Calculations on Ti7AlN2 (titanium aluminum nitride) (Fm-3m) with HSE06 hybrid DFT yield a cell volume per atom of 14 Å3/atom.